[r2SCAN meta-GGA] CsTe₂Y₃Zn₄ [P6̄m2]: total magnetic moment per atom = 0.0 μ_B/atom
[r2SCAN meta-GGA] NiCuAl2Si2 [I-42d]: total magnetic moment per atom = 0.0 μ_B/atom
[DFT (PBEsol)] La₂N [I4₁/amd]: total magnetic moment per atom = 0.0 μ_B/atom
[r2SCAN meta-GGA] TlSe [R-3m]: total magnetic moment per atom = 0.0 μ_B/atom
[r2SCAN+D4] Bi2Sb2Si2Se3 [P-3m1]: total magnetic moment per atom = 0.0 μ_B/atom
[r2SCAN meta-GGA] NaScCu2P2 [P-3m1]: total magnetic moment per atom = 0.0 μ_B/atom
[r2SCAN meta-GGA] LaNi4Si [P-6m2]: total magnetic moment per atom = 0.0 μ_B/atom
[r2SCAN meta-GGA] Ga₂RhTc [Fm3̄m]: total magnetic moment per atom = 0.0 μ_B/atom
[r2SCAN+rVV10] Ag₂Br₆Sn [P3̄1m]: total magnetic moment per atom = 0.0 μ_B/atom
[r2SCAN meta-GGA] Ca₄NaS₁₂Ta₃ [I4̄2d]: total magnetic moment per atom = 0.0 μ_B/atom
[r2SCAN meta-GGA] O₁₂P₄PbTl₂ [I4̄]: total magnetic moment per atom = 0.0 μ_B/atom
[r2SCAN meta-GGA] CsPN2 [Cmce]: total magnetic moment per atom = 0.0 μ_B/atom